Q: What does r2SCAN+rVV10 give for InGeAsSe (R3m, rhombohedral)?
A: The ρ is 5.31 g/cm³, the E<sub>hull</sub> (compound itself excluded from the hull) is 47 meV/atom and the cohesive energy per atom is 3.43 eV atom⁻¹.

Q: What does HSE06+D3 give for Ga8WO12Se2 (Pm)?
A: The magnetization M is 0.00 μB per atom.

Q: What does r2SCAN meta-GGA give for Mo<sub>5</sub>N<sub>4</sub> (R-3m, rhombohedral)?
A: The cell volume per atom is 10.7 Å^3/atom.

Q: What does HSE06 hybrid DFT give for LaSiP<sub>2</sub>F (Pca2<sub>1</sub>, orthorhombic)?
A: The calculated band gap is 1.24 eV.